Simulation summary

Within GGA-PBEsol, a neutral copper vacancy in MnCu4ZnAl2 (P4/mmm) (32-atom supercell, elemental reference states) is found to have an energy of formation of 0.92 eV. NbPd7 (I4/mmm) was studied in PET-MAD-S 1.6 (machine-learned potential) (remark: without LO-TO splitting), where its top zone-centre optical mode equals 214 cm^-1.